Relaxed structures from a DFT study of a Si vacancy near the interface of Al2O3 on Si(001)

They can include metastable forms and reference structures, such as a clean host or a free molecule. Learned potentials proposed many of the starting structures, and made any amorphous part.

A periodic cell (Al54H4O93Si103, charge -1, net moment 1 μB), relaxed in r2SCAN:
254
Lattice="10.8885 0 0 0 10.8885 0 0.0498 0.3116 31.9149" pbc="T T T"
O 1.396 4.188 0.083
O 3.989 7.058 0.131
Si 5.957 10.391 0.526
Si 8.335 2.553 0.565
Si 0.195 5.259 0.564
Si 5.068 5.889 0.553
Si 10.664 0.42 0.695
Si 2.514 3.143 0.747
Si 2.999 8.218 0.749
Si 7.689 8.722 0.679
Si 1.341 6.926 1.846
Si 6.827 1.307 1.861
Si 9.516 4.133 1.914
Si 6.757 6.933 1.883
Si 9.458 9.669 1.899
Si 1.381 1.509 2.009
Si 4.07 4.305 2.007
Si 4.261 9.634 2.048
Si 5.472 2.801 3.188
Si 8.152 5.549 3.215
Si 10.876 8.283 3.208
Si 2.785 0.111 3.29
Si 2.671 5.62 3.347
Si 8.164 0.101 3.375
Si 10.843 2.817 3.371
Si 5.493 8.218 3.425
Si 4.111 1.499 4.641
Si 6.804 4.171 4.603
Si 9.51 6.928 4.602
Si 1.35 9.635 4.616
Si 9.511 1.46 4.736
Si 1.345 4.21 4.682
Si 4.062 6.899 4.738
Si 6.835 9.608 4.742
Si 5.446 0.121 6.037
Si 10.877 0.08 6.049
Si 2.726 2.832 6.016
Si 8.136 2.84 6.045
Si 5.436 5.486 6.039
Si 10.87 5.582 6.005
Si 2.709 8.304 6.026
Si 8.189 8.248 6.061
Si 1.37 1.458 7.383
Si 6.791 1.47 7.435
Si 4.084 4.126 7.436
Si 9.52 4.212 7.371
Si 1.359 6.934 7.373
Si 6.796 6.886 7.389
Si 9.496 9.63 7.444
Si 4.071 9.652 7.398
Si 10.873 2.826 8.722
Si 2.745 5.572 8.724
Si 0.02 8.299 8.743
Si 2.712 0.103 8.776
Si 8.088 0.087 8.845
Si 8.164 5.543 8.751
Si 5.434 8.269 8.752
Si 5.41 2.739 8.856
Si 1.364 4.21 10.041
Si 9.517 1.475 10.128
Si 6.808 4.177 10.11
Si 9.543 6.944 10.059
Si 4.055 6.952 10.126
Si 1.385 9.604 10.135
Si 4.082 1.296 10.269
Si 6.659 9.624 10.26
Si 2.743 2.86 11.394
Si 0.027 5.599 11.4
Si 5.527 5.629 11.443
Si 8.223 8.317 11.447
Si 0.041 0.138 11.475
Si 8.098 2.781 11.496
Si 2.9 8.465 11.531
Si 5.048 10.581 12.08
Si 4.181 4.187 12.7
Si 9.501 4.264 12.708
Si 1.433 6.991 12.688
Si 1.428 1.537 12.798
Si 6.92 6.991 12.848
Si 6.726 1.369 12.873
Si 9.532 9.702 12.855
Si 3.137 0.172 13.806
Si 5.613 8.707 13.865
Si 2.872 5.612 13.955
Si 10.876 2.981 14.066
Si 0.064 8.311 14.109
Si 5.515 2.91 14.178
Si 8.305 5.611 14.246
Si 8.203 0.202 14.296
Si 4.247 7.185 15.044
Si 1.635 9.737 15.136
Si 1.512 4.255 15.315
Si 4.168 1.514 15.521
Si 9.568 1.685 15.539
Si 6.853 4.259 15.558
Si 9.664 7.004 15.659
Si 6.822 9.719 15.683
Si 0.615 0.628 16.261
Si 2.234 2.337 16.504
Si 5.701 6.054 16.532
Si 2.762 8.215 16.504
Si 0.598 5.87 16.706
Si 8 2.765 17.045
O 1.67 7.082 17.045
Si 8.018 8.141 17.006
Si 5.639 0.46 17.058
O 6.882 6.958 17.284
O 7.003 1.424 17.509
H 4.758 5.626 17.598
H 0.418 0.209 17.689
O 3.635 8.771 17.741
O 2.207 2.395 18.179
O 0.511 5.12 18.172
O 8.546 8.78 18.394
O 8.343 3.365 18.486
O 5.234 0.398 18.711
Al 1.638 0.874 19.212
Al 1.09 3.648 19.19
O 1.535 10.047 19.288
Al 7.044 0.911 19.382
Al 3.75 8.303 19.396
O 8.806 0.627 19.59
O 0.364 2.066 19.634
O 2.524 4.677 19.591
O 5.454 7.649 19.574
Al 1.189 6.062 19.729
O 5.444 4.723 19.76
O 7.948 5.636 19.843
Al 8.67 9.661 19.923
Al 6.283 6.183 19.979
O 2.277 7.492 19.959
Al 7.659 3.797 20.128
O 10.723 7.224 20.096
O 6.606 2.315 20.303
Al 0.886 8.795 20.339
O 6.932 10.195 20.326
Al 4.458 0.232 20.378
O 2.917 1.089 20.456
Al 3.944 4.443 20.539
O 0.284 4.686 20.53
Al 9.864 1.619 20.598
Al 9.146 6.654 20.684
O 4.296 9.425 20.666
O 10.196 9.644 20.797
Al 6.035 8.738 20.945
O 8.104 8.126 21.074
O 9.098 3.147 21.154
O 4.163 3.058 21.61
O 6.131 6.619 21.751
O 5.234 0.749 21.905
O 10.634 0.949 22.029
Al 2.84 1.917 22.02
Al 5.874 2.512 22.044
O 6.952 4.068 22.035
O 3.436 5.51 21.977
Al 10.454 4.445 22.105
O 1.402 9.213 22.103
O 9.107 5.708 22.216
O 1.548 3.126 22.35
Al 10.672 10.048 22.502
Al 4.682 6.478 22.722
O 6.227 9.146 22.721
O 7.384 1.678 22.893
Al 2.201 4.656 22.943
Al 8.227 8.455 22.872
Al 6.682 10.94 22.884
Al 8.35 3.126 22.954
O 0.744 5.615 23.021
Al 7.245 5.586 23.07
O 4.003 7.967 23.25
O 10.015 8.312 23.172
O 2.201 0.909 23.307
O 8.363 10.224 23.252
O 10.096 3.192 23.43
Al 2.445 8.763 23.4
Al 0.46 1.839 23.477
Al 10.919 6.988 23.926
O 7.67 7.158 23.941
O 5.313 2.742 23.959
O 5.507 5.582 23.966
O 10.779 10.816 24.235
O 7.969 4.355 24.29
Al 4.999 9.185 24.26
O 3.007 4.146 24.409
O 5.747 10.836 24.482
O 1.481 7.835 24.566
Al 4.769 4.218 24.689
O 3.212 9.762 24.71
Al 9.16 10.481 24.832
Al 2.151 0.448 25.063
Al 5.09 1.43 25.075
O 1.057 2.069 25.27
O 10.274 6.148 25.34
Al 8.887 5.059 25.578
Al 7.415 7.68 25.631
O 5.726 8.296 25.635
O 3.459 1.578 25.68
O 8.576 9.042 25.698
Al 2.338 3.163 25.834
O 8.565 0.6 26.186
Al 2.013 8.442 26.189
O 7.738 6.099 26.433
O 1.452 10.227 26.435
O 4.506 4.342 26.471
O 5.885 2.01 26.561
O 1.863 4.906 26.552
O 3.484 7.437 26.748
O 9.88 4.219 26.806
Al 0.293 5.74 26.904
Al 3.408 5.703 27.055
Al 7.364 1.365 27.18
O 0.81 7.519 27.172
Al 5.203 8.112 27.409
Al 8.24 9.753 27.358
O 2.753 2.885 27.726
Al 4.738 2.861 27.675
O 7.26 8.287 27.671
Al 0.427 10.858 27.751
Al 9.684 2.977 27.996
O 9.949 9.722 27.953
O 7.971 2.647 28.175
Al 7.626 6.585 28.164
O 7.063 10.885 28.226
O 10.627 1.517 28.334
O 5.664 6.54 28.258
O 4.694 9.425 28.371
O 9.444 6.885 28.532
Al 10.652 8.129 28.475
O 0.52 5.224 28.675
O 4.444 1.351 28.781
O 3.326 5.277 28.835
O 5.611 3.778 28.95
Al 1.915 4.191 28.851
O 1.81 10.937 28.947
Al 2.713 1.541 28.954
Al 5.46 10.745 29.135
O 7.965 5.221 29.291
Al 5.008 5.4 29.419
Al 7.292 3.632 29.534
Al 9.82 5.407 29.626
O 9.908 3.511 29.685
O 1.648 2.697 29.88
O 0.573 8.582 29.876
Al 10.854 2.076 30.195
Al 1.4 9.939 30.393
O 5.676 10.879 30.862
O 0.391 0.43 31.042
O 5.505 5.549 31.044
O 7.526 3.148 31.156
O 10.286 5.992 31.184
H 8.144 8.651 31.204
O 2.597 9.588 31.532
H 3.364 2.811 31.58
O 9.763 1.97 31.89

A periodic cell (Al54H4O93Si103), relaxed in r2SCAN:
254
Lattice="10.8885 0 0 0 10.8885 0 0.0498 0.3116 31.9149" pbc="T T T"
O 1.419 4.226 0.077
O 4.006 7.091 0.139
Si 5.081 5.918 0.549
Si 5.973 10.423 0.519
Si 8.351 2.578 0.567
Si 0.21 5.287 0.554
Si 10.678 0.441 0.696
Si 2.535 3.177 0.735
Si 3.012 8.249 0.75
Si 7.707 8.757 0.675
Si 1.353 6.956 1.843
Si 6.842 1.337 1.863
Si 9.534 4.164 1.909
Si 6.774 6.967 1.874
Si 9.471 9.699 1.905
Si 1.401 1.543 1.996
Si 4.084 4.338 2.006
Si 4.28 9.674 2.042
Si 5.49 2.839 3.184
Si 8.173 5.588 3.204
Si 10.892 8.315 3.208
Si 2.802 0.149 3.282
Si 2.688 5.655 3.343
Si 8.183 0.137 3.376
Si 10.867 2.852 3.361
Si 5.519 8.263 3.415
Si 4.132 1.534 4.633
Si 6.821 4.219 4.593
Si 9.526 6.964 4.603
Si 1.365 9.675 4.61
Si 9.534 1.5 4.726
Si 1.362 4.244 4.679
Si 4.075 6.957 4.717
Si 6.864 9.643 4.747
Si 10.895 0.119 6.047
Si 5.464 0.154 6.028
Si 2.746 2.865 6.008
Si 8.159 2.885 6.023
Si 5.459 5.564 6.011
Si 10.888 5.619 6.001
Si 2.72 8.347 6.02
Si 8.226 8.29 6.077
Si 1.393 1.484 7.38
Si 6.82 1.508 7.404
Si 4.102 4.21 7.381
Si 9.535 4.25 7.361
Si 6.81 6.947 7.396
Si 1.367 6.981 7.371
Si 4.087 9.689 7.392
Si 9.541 9.672 7.474
Si 10.89 2.854 8.702
Si 2.745 5.606 8.701
Si 8.191 5.601 8.735
Si 2.742 0.135 8.782
Si 8.103 0.135 8.844
Si 5.459 2.856 8.756
Si 0.082 8.344 8.797
Si 5.434 8.321 8.769
Si 1.351 4.261 10.019
Si 4.091 1.502 10.13
Si 9.562 1.494 10.118
Si 6.851 4.216 10.076
Si 4.082 6.946 10.119
Si 9.532 7.012 10.071
Si 1.485 9.639 10.226
Si 6.641 9.704 10.277
Si 2.717 2.918 11.366
Si 5.531 5.603 11.417
Si 10.895 5.624 11.377
Si 0.059 0.143 11.495
Si 8.177 2.857 11.457
Si 8.179 8.359 11.46
Si 2.925 8.31 11.65
Si 5.205 0.199 11.8
Si 4.172 4.191 12.691
Si 9.534 4.294 12.717
Si 1.391 6.922 12.74
Si 1.471 1.532 12.777
Si 6.871 6.976 12.815
Si 6.828 1.527 12.876
Si 9.529 9.7 12.856
Si 3.27 0.14 13.712
Si 5.376 8.433 13.933
Si 2.808 5.51 13.991
Si 10.862 2.936 14.073
Si 0.064 8.313 14.117
Si 5.513 2.951 14.187
Si 8.291 5.628 14.247
Si 8.15 0.156 14.274
Si 1.718 9.704 15.066
Si 4.172 6.953 15.199
Si 1.45 4.207 15.358
Si 4.177 1.508 15.486
Si 9.565 1.597 15.528
Si 6.9 4.229 15.567
Si 6.681 9.674 15.604
Si 9.639 7.017 15.657
Si 0.643 0.554 16.209
Si 2.221 2.293 16.499
Si 2.73 8.169 16.537
Si 5.723 5.931 16.635
Si 0.544 5.859 16.73
Si 7.963 8.137 16.977
Si 5.615 0.446 17.056
Si 8.022 2.702 17.051
O 1.573 7.106 17.073
O 6.869 6.936 17.289
O 7.005 1.372 17.491
H 0.466 10.964 17.617
H 4.87 5.454 17.743
O 3.609 8.745 17.754
O 2.214 2.339 18.168
O 0.486 5.092 18.179
O 8.489 8.833 18.33
O 8.333 3.329 18.482
O 5.204 0.391 18.698
Al 1.636 0.849 19.231
Al 1.078 3.624 19.198
O 1.514 10.026 19.279
Al 7.033 0.889 19.387
Al 3.737 8.275 19.413
O 8.793 0.611 19.586
O 0.348 2.04 19.604
O 2.515 4.649 19.583
O 5.436 7.612 19.584
Al 1.173 6.039 19.746
O 5.428 4.694 19.801
O 7.932 5.608 19.844
Al 8.651 9.644 19.907
Al 6.268 6.153 20.021
O 2.26 7.468 19.964
Al 7.651 3.771 20.141
O 10.702 7.2 20.086
O 6.592 2.294 20.3
Al 0.867 8.774 20.34
O 6.911 10.17 20.301
Al 4.447 0.218 20.386
O 2.902 1.067 20.472
O 0.276 4.66 20.536
Al 9.857 1.599 20.594
Al 3.921 4.419 20.562
Al 9.133 6.622 20.694
O 4.287 9.409 20.662
O 10.176 9.621 20.782
Al 6.023 8.72 20.945
O 8.088 8.103 21.055
O 9.092 3.123 21.154
O 4.146 3.032 21.625
O 6.123 6.603 21.772
O 5.234 0.727 21.904
O 10.645 0.927 22.008
Al 2.815 1.903 22.036
O 6.946 4.048 22.041
O 3.42 5.494 21.986
Al 5.862 2.494 22.055
Al 10.456 4.413 22.119
O 1.387 9.2 22.096
O 9.101 5.679 22.22
O 1.529 3.116 22.352
Al 10.65 10.031 22.493
Al 4.667 6.461 22.737
O 6.222 9.13 22.715
O 7.377 1.661 22.895
Al 8.213 8.437 22.865
Al 6.675 10.924 22.89
Al 8.341 3.108 22.965
Al 2.189 4.638 22.96
O 0.734 5.599 23.027
Al 7.234 5.567 23.086
O 3.992 7.959 23.245
O 10.004 8.295 23.157
O 8.357 10.208 23.237
O 2.189 0.891 23.32
O 10.084 3.156 23.438
Al 2.435 8.761 23.397
Al 0.435 1.791 23.5
Al 10.911 6.98 23.927
O 7.665 7.144 23.943
O 5.312 2.727 23.963
O 5.497 5.564 23.975
O 10.748 10.826 24.22
O 7.964 4.341 24.298
Al 4.99 9.171 24.264
O 3.003 4.122 24.416
O 5.745 10.821 24.485
O 1.47 7.835 24.563
Al 4.764 4.2 24.7
O 3.212 9.752 24.71
Al 9.138 10.48 24.825
Al 2.17 0.442 25.079
Al 5.098 1.419 25.086
O 1.057 2.048 25.286
O 10.267 6.144 25.342
Al 8.882 5.054 25.584
Al 7.411 7.674 25.634
O 5.721 8.284 25.634
O 3.466 1.571 25.692
O 8.568 9.04 25.691
Al 2.33 3.155 25.846
O 8.557 0.598 26.183
Al 2.008 8.435 26.188
O 7.734 6.093 26.436
O 1.448 10.222 26.429
O 4.503 4.337 26.479
O 1.86 4.906 26.549
O 5.889 2.01 26.567
O 3.48 7.435 26.749
O 9.88 4.218 26.808
Al 0.291 5.739 26.906
Al 3.405 5.7 27.057
Al 7.367 1.366 27.187
O 0.806 7.517 27.174
Al 5.199 8.11 27.41
Al 8.239 9.751 27.356
O 2.745 2.884 27.73
Al 4.739 2.861 27.68
O 7.258 8.286 27.668
Al 0.423 10.861 27.742
Al 9.683 2.98 28
O 9.949 9.723 27.95
O 7.972 2.647 28.183
Al 7.624 6.585 28.165
O 7.065 10.883 28.228
O 10.627 1.52 28.335
O 5.663 6.539 28.259
O 4.696 9.424 28.376
O 9.444 6.888 28.533
Al 10.652 8.131 28.477
O 0.52 5.224 28.678
O 4.442 1.351 28.781
O 3.326 5.277 28.839
Al 1.914 4.192 28.859
O 1.804 10.939 28.943
Al 2.711 1.54 28.954
O 5.61 3.778 28.959
Al 5.462 10.747 29.132
O 7.966 5.224 29.294
Al 5.008 5.402 29.42
Al 7.293 3.636 29.538
Al 9.82 5.412 29.625
O 9.91 3.514 29.69
O 1.653 2.698 29.892
O 0.572 8.583 29.881
Al 10.858 2.079 30.189
Al 1.398 9.944 30.389
O 5.688 10.901 30.859
O 0.39 0.436 31.044
O 5.507 5.567 31.045
O 7.531 3.165 31.165
O 10.288 6.006 31.182
H 8.171 8.689 31.203
O 2.598 9.615 31.537
H 3.393 2.854 31.57
O 9.774 1.99 31.901

A periodic cell (Al54H4O93Si103), relaxed in r2SCAN:
254
Lattice="10.8885 0 0 0 10.8885 0 0.0498 0.3116 31.9149" pbc="T T T"
O 1.402 4.222 0.081
O 3.99 7.092 0.136
Si 5.066 5.92 0.55
Si 5.959 10.425 0.517
Si 8.336 2.58 0.562
Si 0.197 5.288 0.555
Si 10.661 0.443 0.692
Si 2.519 3.174 0.736
Si 2.998 8.253 0.744
Si 7.689 8.755 0.67
Si 1.34 6.957 1.835
Si 6.826 1.338 1.857
Si 9.517 4.164 1.904
Si 6.756 6.969 1.874
Si 9.454 9.697 1.898
Si 1.382 1.54 1.997
Si 4.067 4.338 2.004
Si 4.263 9.677 2.035
Si 5.472 2.834 3.179
Si 8.155 5.584 3.199
Si 10.874 8.31 3.198
Si 2.786 0.146 3.278
Si 2.667 5.655 3.337
Si 8.162 0.133 3.367
Si 10.845 2.851 3.356
Si 5.493 8.263 3.408
Si 4.108 1.537 4.629
Si 6.805 4.211 4.585
Si 9.51 6.958 4.593
Si 1.353 9.663 4.599
Si 9.512 1.494 4.716
Si 1.34 4.244 4.67
Si 4.057 6.951 4.712
Si 6.835 9.642 4.735
Si 10.884 0.113 6.018
Si 5.436 0.152 6.02
Si 2.725 2.875 6.003
Si 8.14 2.878 6.02
Si 5.44 5.553 5.998
Si 10.866 5.611 5.999
Si 2.697 8.327 6.022
Si 8.194 8.28 6.049
Si 1.37 1.483 7.356
Si 6.783 1.515 7.396
Si 4.081 4.221 7.383
Si 9.517 4.241 7.363
Si 6.797 6.924 7.377
Si 1.346 6.956 7.383
Si 4.063 9.677 7.382
Si 9.516 9.665 7.416
Si 10.882 2.844 8.703
Si 2.732 5.595 8.744
Si 8.164 5.579 8.74
Si 5.429 8.304 8.738
Si 2.707 0.135 8.75
Si 8.104 0.127 8.781
Si 5.423 2.865 8.76
Si 10.893 8.319 8.751
Si 4.069 1.481 10.11
Si 9.496 1.519 10.086
Si 1.351 4.202 10.064
Si 6.806 4.227 10.1
Si 4.088 6.962 10.132
Si 9.511 6.976 10.078
Si 1.359 9.661 10.13
Si 6.698 9.675 10.187
Si 10.885 5.585 11.38
Si 10.831 0.117 11.468
Si 2.728 2.83 11.458
Si 8.127 2.838 11.475
Si 5.494 5.607 11.477
Si 2.74 8.337 11.515
Si 8.151 8.32 11.466
Si 5.299 0.152 11.618
Si 1.203 1.585 12.746
Si 9.484 4.298 12.723
Si 1.351 6.9 12.749
Si 4.181 4.145 12.755
Si 6.801 1.473 12.892
Si 6.842 6.989 12.876
Si 9.482 9.662 12.866
Si 3.813 9.778 13.104
Si 2.825 5.534 13.992
Si 10.8 2.982 14.139
Si 0.078 8.33 14.126
Si 5.488 8.467 14.187
Si 5.494 2.856 14.252
Si 8.282 5.636 14.264
Si 8.15 11.021 14.31
Si 1.875 9.775 14.766
Si 4.235 6.884 15.278
Si 1.489 4.212 15.364
Si 4.19 1.33 15.457
Si 9.599 1.548 15.57
Si 6.939 4.171 15.557
Si 9.648 7.027 15.651
Si 6.763 9.706 15.782
Si 0.792 0.563 16.052
Si 2.337 2.3 16.477
Si 2.77 8.22 16.471
Si 0.577 5.903 16.699
Si 5.783 5.853 16.684
O 1.554 7.214 16.968
Si 8.014 8.123 17.038
Si 5.62 0.525 17.107
Si 8.072 2.693 17.095
O 6.921 6.897 17.293
H 0.718 10.768 17.389
O 7.044 1.396 17.562
O 3.572 8.827 17.724
H 5.001 5.333 17.818
O 2.192 2.347 18.149
O 0.544 5.167 18.168
O 8.564 8.746 18.416
O 8.391 3.359 18.508
O 5.218 0.429 18.75
Al 1.642 0.877 19.231
Al 1.074 3.645 19.179
O 1.479 10.062 19.282
Al 7.039 0.89 19.432
Al 3.744 8.306 19.377
O 5.439 7.633 19.545
O 8.8 0.609 19.622
O 0.345 2.058 19.599
O 2.511 4.649 19.607
O 5.427 4.707 19.842
Al 1.18 6.057 19.759
O 7.933 5.625 19.861
O 2.269 7.492 19.925
Al 8.663 9.64 19.945
Al 6.264 6.172 20.006
O 10.72 7.217 20.127
Al 7.679 3.789 20.16
O 6.62 2.317 20.325
Al 0.87 8.795 20.345
O 6.92 10.159 20.32
Al 4.443 0.229 20.409
O 2.899 1.083 20.484
O 0.252 4.675 20.513
Al 9.869 1.608 20.608
Al 3.917 4.428 20.583
Al 9.142 6.636 20.707
O 4.285 9.413 20.66
O 10.185 9.632 20.817
Al 6.019 8.709 20.962
O 8.104 8.11 21.09
O 9.11 3.134 21.181
O 4.145 3.044 21.647
O 6.105 6.66 21.753
O 5.247 0.742 21.912
O 10.662 0.945 22.023
Al 2.8 1.929 22.04
O 3.416 5.514 21.995
Al 5.87 2.513 22.065
O 6.957 4.071 22.055
Al 10.465 4.412 22.115
O 1.403 9.215 22.106
O 9.107 5.688 22.233
O 1.518 3.148 22.35
Al 10.669 10.047 22.51
Al 4.667 6.482 22.735
O 6.217 9.15 22.731
O 7.382 1.678 22.915
Al 8.227 8.454 22.883
Al 6.679 10.939 22.901
Al 8.347 3.124 22.985
Al 2.189 4.66 22.971
O 0.734 5.617 23.023
Al 7.249 5.583 23.093
O 10.015 8.319 23.188
O 2.189 0.924 23.334
O 3.995 7.971 23.263
O 8.358 10.224 23.252
Al 2.442 8.771 23.41
Al 0.431 1.806 23.522
O 10.089 3.173 23.463
Al 10.917 6.991 23.935
O 5.317 2.747 23.972
O 5.504 5.58 23.964
O 7.668 7.159 23.95
O 10.753 10.845 24.236
O 7.964 4.356 24.315
Al 4.997 9.189 24.269
O 3.003 4.139 24.423
O 5.75 10.839 24.499
O 1.478 7.843 24.575
Al 4.768 4.221 24.701
O 3.216 9.775 24.712
Al 9.141 10.492 24.836
Al 2.176 0.458 25.088
Al 5.101 1.437 25.09
O 1.058 2.062 25.306
O 10.273 6.156 25.35
Al 8.886 5.07 25.593
Al 7.411 7.688 25.64
O 5.722 8.298 25.643
O 3.471 1.589 25.701
O 8.568 9.052 25.703
Al 2.334 3.17 25.853
O 8.564 0.61 26.195
Al 2.008 8.446 26.199
O 7.736 6.11 26.444
O 1.452 10.233 26.435
O 4.505 4.355 26.481
O 5.891 2.026 26.572
O 1.861 4.918 26.56
O 9.881 4.235 26.82
O 3.48 7.448 26.756
Al 0.292 5.753 26.915
Al 3.406 5.714 27.062
Al 7.366 1.378 27.19
O 0.807 7.529 27.185
Al 5.199 8.123 27.416
Al 8.238 9.764 27.365
O 2.749 2.899 27.736
Al 4.737 2.873 27.68
O 7.256 8.301 27.681
Al 0.421 10.875 27.741
Al 9.681 2.991 28.003
O 9.95 9.735 27.959
O 7.971 2.659 28.185
Al 7.622 6.6 28.172
O 7.063 10.897 28.233
O 10.625 1.532 28.339
O 5.662 6.552 28.265
O 4.689 9.436 28.379
O 9.441 6.9 28.54
Al 10.65 8.143 28.486
O 0.519 5.238 28.687
O 4.44 1.363 28.784
O 3.324 5.291 28.844
Al 1.914 4.205 28.859
O 1.801 10.951 28.945
Al 2.71 1.552 28.956
O 5.606 3.789 28.96
Al 5.458 10.759 29.13
O 7.962 5.236 29.299
Al 5.006 5.412 29.422
Al 7.288 3.647 29.536
Al 9.816 5.421 29.626
O 9.906 3.524 29.695
O 1.65 2.709 29.893
O 0.565 8.59 29.895
Al 10.855 2.088 30.187
Al 1.393 9.955 30.388
O 5.676 10.907 30.858
O 0.382 0.445 31.044
O 5.5 5.57 31.049
O 7.517 3.169 31.163
O 10.275 6.015 31.186
H 8.151 8.683 31.2
O 2.592 9.625 31.535
H 3.379 2.846 31.577
O 9.758 1.992 31.9
